Relaxed structures from a DFT study of the reaction O-SiH3* + H2Se → O-SiH2(SeH)* + H2 (co-reactant's ligand exchange; following O-H* + SiH3(NiPr2) → O-SiH3* + HNiPr2; the grafted Si is bonded to one O of the surface) on α-cristobalite SiO2(101) with 4.9 single silanols per nm²

They can include metastable forms, forms that only their symmetry keeps from distorting, and reference structures, such as a clean host or a free molecule. Many lattices were held, and may come from another functional. Learned potentials proposed many of the starting structures, and made any amorphous part.

A slab (18 H, 64 O, 1 Se and 33 Si atoms), relaxed in r2SCAN+rVV10 with the first 40 atoms held:
116
Lattice="12.8567 0 0 -2.0524 12.6918 0 0 0 25" pbc="T T F"
H 7.08 2.814 6
H 3.353 5.987 6
H -0.375 9.16 6
H 8.755 12.333 6
H 1.73 0.184 6.474
H 10.859 3.357 6.474
H 7.132 6.53 6.474
H 3.405 9.703 6.474
O 5.86 1.102 7.332
O 2.133 4.275 7.332
O 11.262 7.448 7.332
O 7.535 10.621 7.332
Si 6.589 2.542 7.355
Si 2.862 5.715 7.355
Si -0.866 8.888 7.355
Si 8.264 12.061 7.355
Si 2.254 0.295 7.843
O 9.267 0.518 7.774
Si 11.383 3.467 7.843
O 5.539 3.691 7.774
Si 7.656 6.64 7.843
O 1.812 6.864 7.774
Si 3.929 9.813 7.843
O 10.941 10.037 7.774
O 0 2.816 7.898
O 9.129 5.989 7.898
O 5.402 9.162 7.898
O 1.675 12.335 7.898
Si 5.232 0.017 8.345
O 2.383 1.84 8.29
Si 1.505 3.19 8.345
O 11.512 5.013 8.29
Si 10.634 6.363 8.345
O 7.785 8.186 8.29
Si 6.907 9.536 8.345
O 4.058 11.358 8.29
O 7.806 2.577 8.414
O 4.078 5.75 8.414
O 0.351 8.923 8.414
O 9.481 12.096 8.414
Si 5.382 4.895 8.849
Si 10.774 11.237 8.848
Si 9.103 1.719 8.85
O 10.409 2.671 8.865
O 6.682 5.851 8.864
Si 1.651 8.066 8.855
O 2.954 9.021 8.867
O -0.773 12.187 8.87
O 5.248 0.629 9.842
O 1.545 3.798 9.84
O 10.68 7.01 9.82
O 6.941 10.184 9.82
O 8.877 1.15 10.342
O 10.524 10.652 10.334
O 5.208 4.329 10.351
O 1.459 7.5 10.358
O 9.266 5.294 11.208
O 5.481 8.507 11.205
Si 4.614 0.395 11.308
O 0.088 2.135 11.266
Si 0.893 3.539 11.291
Si 10.022 6.726 11.259
Si 6.274 9.92 11.258
O 1.747 11.682 11.288
O -0.12 4.757 11.614
O 8.977 7.908 11.603
O 5.257 11.119 11.612
O 3.621 1.619 11.658
Si 9.399 1.329 11.864
Si 5.707 4.551 11.876
Si 1.94 7.692 11.895
Si 11.036 10.823 11.855
O 10.865 0.675 12.014
O -0.349 10.176 12
O 7.178 3.934 12.118
O 3.421 7.094 12.117
O 9.549 2.888 12.271
O 5.819 6.117 12.263
O 2.033 9.254 12.309
O -1.68 12.376 12.274
O 5.779 0.385 12.431
Si 12.393 1.067 12.358
O 2.044 3.55 12.429
Si 8.732 4.277 12.36
O 11.18 6.751 12.388
Si 4.965 7.483 12.357
O 7.437 9.908 12.383
Si 1.164 10.613 12.35
Si 8.744 9.031 12.747
O 8.362 0.565 12.835
Si 3.405 2.758 12.795
O 4.66 3.78 12.83
Si -0.36 5.882 12.754
O 0.907 6.884 12.844
O 10.022 10.026 12.84
Si 5.063 12.227 12.784
O 12.566 1.754 13.821
O 8.961 4.991 13.811
O 5.164 8.2 13.811
O 1.264 11.299 13.808
H 9.864 4.938 14.159
O -0.719 5.164 14.171
H 6.066 8.184 14.164
O 8.409 8.307 14.167
H 4.871 10.546 14.236
O 4.891 11.511 14.225
O 3.191 2.117 14.27
H -0.313 4.306 14.346
H 8.702 7.393 14.271
H 0.128 1.194 14.495
H 3.979 1.805 14.724
H 11.09 10.796 15.284
Si 0.975 11.299 15.406
H 1.215 9.943 15.941
Se -1.143 11.95 15.949
H 1.828 12.312 16.058

A slab (18 H, 64 O, 1 Se and 33 Si atoms), relaxed in r2SCAN+rVV10 with the first 40 atoms held:
116
Lattice="12.8567 0 0 -2.0524 12.6918 0 0 0 25" pbc="T T F"
H 7.08 2.814 6
H 3.353 5.987 6
H -0.375 9.16 6
H 8.755 12.333 6
H 1.73 0.184 6.474
H 10.859 3.357 6.474
H 7.132 6.53 6.474
H 3.405 9.703 6.474
O 5.86 1.102 7.332
O 2.133 4.275 7.332
O 11.262 7.448 7.332
O 7.535 10.621 7.332
Si 6.589 2.542 7.355
Si 2.862 5.715 7.355
Si -0.866 8.888 7.355
Si 8.264 12.061 7.355
Si 2.254 0.294 7.843
O 9.266 0.518 7.774
Si 11.383 3.467 7.843
O 5.539 3.691 7.774
Si 7.656 6.64 7.843
O 1.812 6.864 7.774
Si 3.929 9.813 7.843
O 10.942 10.037 7.774
O 0 2.816 7.898
O 9.129 5.989 7.898
O 5.402 9.162 7.898
O 1.675 12.335 7.898
Si 5.232 0.017 8.345
O 2.383 1.84 8.29
Si 1.505 3.19 8.345
O 11.512 5.013 8.29
Si 10.634 6.363 8.345
O 7.785 8.186 8.29
Si 6.907 9.536 8.345
O 4.058 11.358 8.29
O 7.806 2.577 8.414
O 4.078 5.75 8.414
O 0.351 8.923 8.414
O 9.48 12.096 8.414
Si 10.775 11.238 8.849
Si 9.109 1.72 8.854
O 10.409 2.677 8.865
Si 5.379 4.894 8.856
O 6.682 5.848 8.866
Si 1.651 8.066 8.854
O 2.954 9.022 8.868
O -0.772 12.187 8.869
O 5.234 0.623 9.848
O 1.527 3.84 9.817
O 10.669 7.012 9.819
O 6.944 10.181 9.819
O 10.521 10.66 10.335
O 8.939 1.148 10.355
O 5.194 4.333 10.362
O 1.459 7.494 10.354
O 0.127 2.13 11.236
O 9.215 5.329 11.211
O 5.47 8.512 11.211
Si 4.603 0.404 11.32
Si 0.87 3.571 11.26
Si 9.993 6.75 11.254
Si 6.266 9.925 11.253
O 1.73 11.696 11.327
O -0.176 4.757 11.6
O 8.964 7.946 11.589
O 5.251 11.134 11.583
O 3.614 1.63 11.675
Si 9.423 1.362 11.888
Si 5.678 4.549 11.896
Si 1.929 7.686 11.893
Si 11.035 10.832 11.858
O -0.356 10.172 11.996
O 10.897 0.758 12.146
O 7.149 3.936 12.137
O 3.41 7.095 12.132
O 9.528 2.928 12.27
O 5.796 6.116 12.278
O 2.025 9.248 12.304
O -1.66 12.388 12.263
O 5.78 0.394 12.432
Si 12.454 1.099 12.381
O 2.04 3.63 12.37
Si 8.699 4.308 12.368
O 11.151 6.766 12.386
Si 4.953 7.49 12.365
O 7.419 9.933 12.387
Si 1.151 10.604 12.37
Si -0.394 5.888 12.741
Si 8.731 9.059 12.746
O 8.368 0.578 12.827
Si 3.356 2.785 12.788
O 0.886 6.875 12.829
O 10.006 10.053 12.837
Si 5.072 12.241 12.755
O 4.634 3.775 12.858
O -0.147 1.779 13.839
O 8.931 5.019 13.818
O 5.165 8.217 13.813
O 1.227 11.238 13.852
H 0.773 1.778 14.149
O 2.938 2.166 14.226
H 9.836 4.969 14.161
O -0.758 5.18 14.162
H 6.067 8.182 14.166
O 8.377 8.324 14.155
H 4.941 10.533 14.201
O 4.907 11.499 14.192
H 8.705 7.425 14.279
H -0.35 4.328 14.356
H 3.541 1.602 14.745
Si 1.571 10.974 15.427
H 2.512 9.84 15.54
H 3.755 12.57 15.709
H 0.315 10.73 16.166
Se 4.53 0.125 16.401

A slab (18 H, 64 O, 1 Se and 33 Si atoms), relaxed in r2SCAN+rVV10 with the first 40 atoms held:
116
Lattice="12.8567 0 0 -2.0524 12.6918 0 0 0 25" pbc="T T F"
H 7.08 2.814 6
H 3.353 5.987 6
H -0.375 9.16 6
H 8.755 12.333 6
H 1.73 0.184 6.474
H 10.859 3.357 6.474
H 7.132 6.53 6.474
H 3.405 9.703 6.474
O 5.86 1.102 7.332
O 2.133 4.275 7.332
O 11.262 7.448 7.332
O 7.535 10.621 7.332
Si 6.589 2.542 7.355
Si 2.862 5.715 7.355
Si -0.866 8.888 7.355
Si 8.264 12.061 7.355
Si 2.254 0.295 7.843
O 9.267 0.518 7.774
Si 11.383 3.467 7.843
O 5.539 3.691 7.774
Si 7.656 6.64 7.843
O 1.812 6.864 7.774
Si 3.929 9.813 7.843
O 10.941 10.037 7.774
O 0 2.816 7.898
O 9.129 5.989 7.898
O 5.402 9.162 7.898
O 1.675 12.335 7.898
Si 5.232 0.017 8.345
O 2.383 1.84 8.29
Si 1.505 3.19 8.345
O 11.512 5.013 8.29
Si 10.634 6.363 8.345
O 7.785 8.186 8.29
Si 6.907 9.536 8.345
O 4.058 11.358 8.29
O 7.806 2.577 8.414
O 4.078 5.75 8.414
O 0.351 8.923 8.414
O 9.481 12.096 8.414
Si 9.103 1.719 8.85
Si 5.382 4.895 8.849
Si 10.775 11.237 8.848
O 10.409 2.672 8.865
O 6.682 5.851 8.864
Si 1.651 8.066 8.855
O 2.954 9.021 8.867
O -0.773 12.187 8.87
O 5.248 0.629 9.842
O 1.545 3.799 9.84
O 10.68 7.01 9.821
O 6.94 10.184 9.82
O 8.878 1.149 10.341
O 10.526 10.65 10.333
O 5.209 4.329 10.351
O 1.46 7.5 10.358
O 9.268 5.295 11.209
O 5.483 8.507 11.207
Si 4.616 0.396 11.31
O 0.089 2.136 11.267
Si 0.895 3.541 11.292
Si 10.023 6.727 11.26
Si 6.274 9.92 11.259
O 1.749 11.683 11.292
O -0.117 4.758 11.617
O 8.979 7.909 11.605
O 5.257 11.118 11.615
O 3.623 1.619 11.662
Si 9.404 1.328 11.862
Si 5.711 4.55 11.876
Si 1.943 7.692 11.894
Si 11.04 10.823 11.854
O 10.869 0.673 12.012
O -0.347 10.174 12
O 7.182 3.932 12.116
O 3.423 7.091 12.116
O 9.553 2.887 12.267
O 5.822 6.116 12.261
O 2.037 9.254 12.307
O -1.675 12.376 12.271
O 5.783 0.386 12.43
Si 12.397 1.067 12.357
O 2.046 3.55 12.428
Si 8.736 4.275 12.36
O 11.182 6.753 12.389
Si 4.967 7.481 12.357
O 7.439 9.91 12.382
Si 1.166 10.612 12.352
Si 8.746 9.034 12.747
O 8.367 0.565 12.835
Si 3.409 2.76 12.797
O 4.664 3.781 12.832
Si -0.358 5.885 12.755
O 0.91 6.886 12.845
O 10.024 10.028 12.84
Si 5.067 12.228 12.786
O 12.569 1.749 13.821
O 8.963 4.984 13.813
O 5.162 8.194 13.812
O 1.264 11.291 13.813
H 9.867 4.931 14.159
O -0.719 5.171 14.175
H 6.064 8.185 14.165
O 8.41 8.314 14.169
H 4.861 10.552 14.242
O 4.899 11.516 14.229
O 3.196 2.122 14.274
H 8.713 7.404 14.28
H -0.3 4.322 14.36
H 0.13 1.186 14.495
H 3.99 1.863 14.749
H 11.058 10.813 15.276
Si 0.954 11.267 15.408
H 1.157 9.896 15.919
Se -1.154 11.951 15.949
H 1.822 12.248 16.088
